Simulation summary

compound & space group & functional & result \\
\hline
F$_6$LiNa$_2$ & #150 & r2SCAN & D(E) averaged from about 0.2 eV below to about 0.2 eV above E$_F$ 1.693 states/eV per atom \\
AlB$_4$P$_4$Sb & #44 & MACE-MPA-0 (machine-learned potential) & Θ$_D$ (elastic) 524.7 K \\